TiCu2Ga in P4/mmm, tetragonal by PBEsol => bulk elastic modulus 141 GPa
ThCr2Si2-type GdIr2Si2, biaxially strained by +2% in the (001) plane, cell otherwise fixed by r2SCAN => net magnetic moment μ 0.00 μB/atom
TiNb2Ni3 in P4/mmm, tetragonal by r2SCAN => V/N 13.7 Å³ per atom
Mg2In2O5 in R3m by MACE-MPA-0 (machine-learned potential) => enthalpy of formation -2.13 eV atom⁻¹
ordered InP0.25Sb0.75 in P3m1, trigonal by PBEsol => min. optical phonon freq. at Γ (imag. as negative) 26.90 1/cm
MgTe in F-43m, +2% uniaxial strain along [001] by HSE06 => calculated electronic band gap 3.20 eV; vs expt.: unstrained MgTe (zincblende, F-43m): band gap = 3.4 eV (direct, low temperature)
ScRhPt2 in P4/mmm, tetragonal by LDA => mean density of states in a window of roughly ±0.2 eV centred on EF 0.854 states/eV per atom, average band velocity magnitude at EF 4.183 10⁵ m/s
Nb5Pb3 in Cmmm by HISS => V/N 19.8 Å³ per atom